First-principles data

TiN (100), bare, reaction [C6H9]* + RuO4 → [C6H9]O2RuO2* at a full inhibitor layer of 1-hexyne (bound by BuCCH → C6H9* + ½ H2; 5.6 per nm²), 1.78 nm² cell, gas at 10 Pa
functional: transition-state theory on rev-vdW-DF2//r2SCAN+rVV10
remark: not checked against measurements; from a constrained structure, not a true saddle; its electronic state is in doubt; other bonds change too; the rate leaves out the wait in a deeper state, so may be far too fast; the top may be a constrained point on the way into the layer; with estimated vibrations
log10 of the reverse rate constant in s⁻¹ (250 °C): -37.2
log10 of the reaction probability per collision (250 °C): -1.6

O-precovered Mo(110) (θ = 0.5 ML, threefold hollows, 2×1 structure), reaction MoO2Cl2 → MoO2Cl* + Cl* at a full inhibitor layer of (dimethylamino)trimethylsilane (bound by SiMe3(NMe2) → SiC3H9* + C2H6N*; 1.1 per nm²), 1.82 nm² cell, gas at 10 Pa
functional: transition-state theory on r2SCAN+rVV10
remark: not checked against measurements; from a constrained structure, not a true saddle; the inhibitors move aside, over an unknown barrier; with estimated vibrations
Arrhenius activation energy of the reaction from the adsorbed state (400 °C): 0.11 eV
log10 of the prefactor of the reaction from the adsorbed state in s⁻¹ (400 °C): 13.2
log10 of the rate constant of the reaction from the adsorbed state in s⁻¹ (400 °C): 12.4
log10 of the reverse rate constant in s⁻¹ (400 °C): 12.6
log10 of the forward rate per site in s⁻¹, ignoring the reverse reaction (400 °C): 4.2

amorphous HfO₂ surface with an OH density of 6.7 nm⁻², reaction O-H* + HfCp(NMe2)3 → O-Hf(C5H5)(NMe2)2* + HNMe2 (HfCp(NMe2)3 = (cyclopentadienyl)tris(dimethylamido)hafnium) at a full inhibitor layer of 1-octanethiol (bound by OctSH + OH* → C8H17S* + H2O; 4.2 per nm²), less one molecule per cell,, 1.19 nm² cell
functional: optB88-vdW//r2SCAN+rVV10
remark: not checked against measurements; a spectator ligand has slipped on or left its metal; a surface atom is drawn up, over an unknown barrier; one patch of a glass that a learned potential made
reaction energy (from the separated reactants to the adsorbed products): 0.33 eV

NH₂/NH-terminated amorphous Si₃N₄ (4.3 NH₂/nm², 4.3 NH/nm²), HfCl4 adsorbed on a full inhibitor layer of octylphosphonic acid (bound by OctPO3H2 + NH2* → PC8H18O3* + NH3; 4.3 per nm²), 1.16 nm² cell
functional: ωB97M-V//r2SCAN+rVV10
remark: not checked against measurements; one patch of a glass that a learned potential made; the slab has a lower form
molecular adsorption energy (negative if bound): -0.55 eV

clean tantalum (110) surface, reaction SiMe3(NMe2) → SiMe3* + NMe2* (SiMe3(NMe2) = (dimethylamino)trimethylsilane), 1.23 nm² cell, gas at 10 Pa
functional: transition-state theory on r2SCAN+rVV10
remark: this method missed its lab check on sticking probabilities; a higher saddle may lie on the way; an unconfirmed saddle; with estimated vibrations
log10 of the prefactor of the reaction from the adsorbed state in s⁻¹ (250 °C): 10.9
log10 of the rate constant of the reaction from the adsorbed state in s⁻¹ (250 °C): 6.5

bare Cu(111), reaction C6H9* + H2O → BuCCH + OH* at a full inhibitor layer of 1-hexyne (bound by BuCCH → C6H9* + ½ H2; 6.1 per nm²), 1.48 nm² cell, gas at 10 Pa
functional: transition-state theory on r2SCAN+rVV10
remark: this method missed its lab check on layers' densities and losses
log10 of the reverse rate constant in s⁻¹ (250 °C): 8.3
log10 of the reaction probability per collision (250 °C): -11.6

amorphous MoO3 with 4.1 OH per nm² (a model of molybdenum's native oxide), carrying the product of O-H* + MoO2(acac)2 → O-MoO2(acac)* + Hacac, reaction MoO2(acac)* + H2 → MoHO2* + Hacac, 1.46 nm² cell
functional: r2SCAN+rVV10
remark: not checked against measurements; from a constrained structure, not a true saddle; one patch of a glass that a learned potential made; the precursor's own reaction is doubtful
activation barrier (from the adsorbed state): 1.47 eV
transition-state energy (relative to the separated reactants): 1.39 eV

amorphous Al2O3 with 7.2 OH per nm², reaction [C6H5N]H* + InMe3 → [C6H5N]InMe2* + CH4 (InMe3 = trimethylindium) at a full inhibitor layer of aniline (bound by aniline + OH* → C6H6N* + H2O; 4.5 per nm²), less one molecule per cell,, 1.11 nm² cell, gas at 10 Pa
functional: transition-state theory on ωB97M-V//r2SCAN+rVV10
remark: not checked against measurements; one patch of a glass that a learned potential made; the slab has a lower form; with estimated vibrations
Arrhenius activation energy of the reaction from the adsorbed state (250 °C): 1.65 eV
log10 of the rate constant of the reaction from the adsorbed state in s⁻¹ (250 °C): -1.2
log10 of the reverse rate constant in s⁻¹ (250 °C): -1.5
log10 of the reaction probability per collision (250 °C): -10.2

w-CoO(0001) with a bridging OH density of 5.7 × 10¹⁴ cm⁻² (Co native oxide model), reaction [C2H3O2]* + MoCl5 → Cl* + [C2H3O2]MoCl4* at a full inhibitor layer of acetic acid (bound by AcOH + OH* → C2H3O2* + H2O; 5.7 per nm²), 1.40 nm² cell, gas at 10 Pa
functional: transition-state theory on optB88-vdW//r2SCAN+rVV10
remark: not checked against measurements; from a constrained structure, not a true saddle; its electronic state is in doubt; other bonds change too; the top may be a constrained point on the way into the layer; this method nearly closes the oxide's gap; with estimated vibrations
log10 of the reverse rate constant in s⁻¹ (400 °C): 5.9

amorphous SiO₂ surface with an OH density of 4.1 nm⁻², triisobutylaluminium adsorbed on a full inhibitor layer of (dimethylamino)trimethylsilane (bound by SiMe3(NMe2) + H* → SiC3H9* + C2H7N; 2.8 per nm²), 1.45 nm² cell
functional: transition-state theory on HSE06-D3(BJ)//r2SCAN+rVV10
remark: not checked against measurements; one patch of a glass that a learned potential made; the slab has a lower form; with estimated vibrations
log10 of the rate constant of molecular desorption in s⁻¹ (150 °C): 11.1
log10 of the rate constant of molecular desorption in s⁻¹ (250 °C): 12.7

O-precovered W(110) (θ = 0.5 ML, threefold hollows, 2×1 structure), MoCl5 adsorbed on a full inhibitor layer of butanethiol (bound by BuSH → C4H9S* + ½ H2; 5.3 per nm²), 1.70 nm² cell
functional: transition-state theory on optB88-vdW//r2SCAN+rVV10
remark: not checked against measurements; each molecule is taken to wait as the bound ion; the adsorbed precursor is ionized, so this holds only at about one per cell; with estimated vibrations
Arrhenius activation energy of molecular desorption (400 °C): 1.23 eV
log10 of the rate constant of molecular desorption in s⁻¹ (250 °C): 5.0
log10 of the rate constant of molecular desorption in s⁻¹ (400 °C): 7.7
log10 of the rate constant of molecular desorption in s⁻¹ (550 °C): 9.3

clean iridium (111) surface, reaction MoF6 → MoF5* + F*, 1.02 nm² cell, gas at 10 Pa
functional: transition-state theory on rev-vdW-DF2//r2SCAN+rVV10
remark: this method missed its lab check on sticking probabilities; a higher saddle may lie on the way; the adsorbed molecule has a nearly broken bond; the saddle may be that of another motion
Arrhenius activation energy of the reaction from the adsorbed state (250 °C): 0.21 eV
log10 of the rate constant of the reaction from the adsorbed state in s⁻¹ (250 °C): 10.8
log10 of the forward rate per site in s⁻¹, ignoring the reverse reaction (250 °C): 0.1